Simulation summary

crystal	space group	method	E_form [eV atom⁻¹]	experiment
aluminium phosphide (AlP)	Cmc2_1	r2SCAN meta-GGA	-0.6	AlP (F-43m): formation enthalpy -39.3 kcal/mol (298 K)
PtAc2Si	Fm-3m	r2SCAN meta-GGA	-0.8	-
Cr2Cs3H3F6	Cm	r²SCAN+rVV10	-2.2	-
LiMgH3	R3c	r2SCAN meta-GGA	-0.3	-